{"formula": "C10H6O6", "sg": "C2/c, no. 15", "case": "at a pressure of 1.5 GPa", "xc": "HSE06+D3(BJ)", "computed band gap [eV]": 3.13}
{"formula": "C22H10Cl4N2", "sg": "P-1, no. 2", "case": "at a pressure of 2 GPa", "xc": "HSE06+D3(BJ)", "computed band gap [eV]": 2.00}